First-principles data

| formula | space group | method | remark | energy of mixing from NpAu2Ge2 and LaAu2Ge2 in the I4/mmm structure [meV/atom] |
|---|---|---|---|---|
| LaNpAu4Ge4 | Cmmm | MACE-MPA-0 (machine-learned potential) | doubtful: the cell and its end members may not have kept one structure | 7.260 |